Computed values

## Nb12RhGe3 (Fm-3), spin-orbit: if heavy
anisotropic Eliashberg theory in r²SCAN results
anisotropic Migdal–Eliashberg critical temperature T$_{c}$ (r²SCAN, SOC-corrected where applicable): 12.5 K

## AlHgAsTe (Pmm2)
HSE06 with spin-orbit coupling results
HSE06+SOC band gap indirectness (E$_{dir}$ − E$_{g}$): 0.00 eV

## ZrCoAs (F-43m), carriers: holes
a thermal average over PBEsol's bands (fitted to HSE06's, with spin-orbit coupling) results
hole conductivity effective mass (HSE06 bands): 1.242 mₑ

## PtPdMgBaO$_{6}$ (P-31m), temperature: 300
DFT-HSE06 results
lattice thermal cond. κ$_{latt}$ ∥ c (T = 300 K, HSE06, Boltzmann eq.): 2.56 W/m·K

## VTl$_{5}$O$_{5}$ (P1), ISPIN = 1
r²SCAN+rVV10 results
computed minimum vertical gap between the valence and conduction bands: 1.99 eV

## CuKO (Cmcm)
r²SCAN+U results
magnetization M: 0.00 μB/atom

## AlZn$_{2}$AgSe$_{4}$ (I-42m)
DFT-r2SCAN results
volume per atom: 23.6 A^3/atom

## CeSr$_{2}$S$_{4}$ (Pbam)
DFT-HSE06 results
computed E$_{g}$: 2.28 eV

## CuAu-type GaInAs$_{2}$
r²SCAN+rVV10 results
mass density: 5.51 g/cm³
ΔE vs. competing phases: 23 meV per atom
cohesive energy of the solid: 3.33 eV/atom

## BaSc2Si2O8 (R-3)
DFT-r2SCAN results
mass density: 3.94 g/cm³
ΔE vs. competing phases: 107 meV per atom
cohesive energy of the solid: 6.59 eV/atom

## Sn$_{2}$NaN$_{2}$ (R-3m)
r²SCAN+rVV10 results
mass density: 6.20 g/cm³
cohesive energy of the solid: 3.63 eV/atom
electronic density of states at the Fermi level N(E$_{F}$): 0.14 per eV per atom

## Nb4VC5 (I4/m), (001) surface
DFT-r2SCAN results
WF: 3.76 eV